{"compound": "ordered Ge1.5Si1.5C", "space_group": "#156", "method": "TPSS", "remark": "doubtful: it includes the strain energy of another functional's geometry", "formation energy [eV per atom]": 0.93}
{"compound": "InGaBiI", "space_group": "#186", "method": "PBE+D3(BJ)", "formation energy [eV per atom]": -0.13}
{"compound": "InBP2", "space_group": "#160", "method": "PET-MAD-S 1.6 (machine-learned potential)", "formation energy [eV per atom]": 0.05}
{"compound": "LaYLu2O6", "space_group": "#164", "method": "PBE", "formation energy [eV per atom]": -3.48}
{"compound": "AgTiAl2", "space_group": "P-6m2", "method": "r2SCAN", "formation energy [eV per atom]": -0.22}
{"compound": "HgSiO3", "space_group": "R32", "method": "r2SCAN", "formation energy [eV per atom]": -1.57}
{"compound": "CuSn", "space_group": "#166", "method": "revPBE", "remark": "doubtful: it includes the strain energy of another functional's geometry", "formation energy [eV per atom]": 0.16}
{"compound": "CaSbCl", "space_group": "#69", "method": "PET-MAD-S 1.6 (machine-learned potential)", "formation energy [eV per atom]": -1.49}